Calculated properties

With r²SCAN on HSE06 geometries, we obtain for a Si vacancy paired with P substituting for Ge in zinc-blende SiGe (F-43m) (an ordered alloy, charge -2, spin 1/2, about Cs symmetry, nucleus: Si with 4 Ge at 2.40 to 2.44 Å, 4.44 Å from the atom with the most spin, mean of 2 alike) (remark: rough, as it's sensitive to the k-mesh; the isotropic part lacks core polarization) a ²⁹Si isotropic hyperfine coupling constant of -13.3 MHz and an anisotropic ²⁹Si hyperfine constant b (A∥ = a + 2b) of -1.85 MHz.

With r²SCAN on HSE06 geometries, we obtain for a vacancy of Si next to interstitial F in 4H-SiC (P63mc) (4H polytype, charge -1, spin 1, on the hexagonal site of Si, about Cs symmetry, nucleus: Si with 4 C at 1.81 to 1.91 Å, 1.81 Å from the atom with the most spin, mean of 2 alike) (remark: the isotropic part lacks core polarization) a ²⁹Si isotropic hyperfine coupling constant of 11.9 MHz and an anisotropic ²⁹Si hyperfine constant b (A∥ = a + 2b) of -0.26 MHz.

With hybrid DFT (HSE06), we obtain for Ag on a lattice site in elemental silicon (charge 0, spin 1/2, about Cs symmetry, nucleus: Si with 3 Si at 2.33 to 2.35 Å and 1 Ag at 2.47 Å, with the most spin, mean of 2 alike) (remark: not the lowest state that a search found; not HSE06's ground state; may be spin-contaminated; sensitive to the k-mesh; rough, as it's sensitive to the k-mesh; the isotropic part lacks core polarization) a ²⁹Si isotropic hyperfine coupling constant of -112 MHz and an anisotropic ²⁹Si hyperfine constant b (A∥ = a + 2b) of -32.3 MHz.

With PBEsol on HSE06 geometries, we obtain for a H interstitial paired with C substituting for Si in β-trisilicon tetranitride (P63/m) (charge 0, spin 1/2, about Cs symmetry, nucleus: Si with 4 N at 1.72 to 1.77 Å, 2.72 Å from the atom with the most spin, mean of 2 alike) (remark: this charge is never the stable one; the isotropic part lacks core polarization) a ²⁹Si isotropic hyperfine coupling constant of -31.6 MHz and an anisotropic ²⁹Si hyperfine constant b (A∥ = a + 2b) of -1.84 MHz.

Calculations on a H interstitial paired with Hf substituting for Si in α-quartz silicon(IV) oxide (charge 0, spin 1/2, about C1 symmetry, nucleus: Si with 4 O at 1.60 to 1.62 Å, 3.7 Å from the atom with the most spin) with hybrid DFT (HSE06) (remark: this charge is never the stable one; the isotropic part lacks core polarization) yield a ²⁹Si isotropic hyperfine coupling constant of -6.12 MHz and an anisotropic ²⁹Si hyperfine constant b (A∥ = a + 2b) of -0.83 MHz.

With DD-PBE0 on HSE06 geometries, we obtain for Ti substituting for Si in sinoite (disilicon dinitride oxide) (charge -2, spin 1, about C1 symmetry, nucleus: Si with 1 O at 1.64 Å and 3 N at 1.64 to 1.75 Å, 3.31 Å from the atom with the most spin) (remark: this charge is never the stable one; the ground state is unsure; the isotropic part lacks core polarization) a ²⁹Si isotropic hyperfine coupling constant of -22.6 MHz and an anisotropic ²⁹Si hyperfine constant b (A∥ = a + 2b) of -0.84 MHz.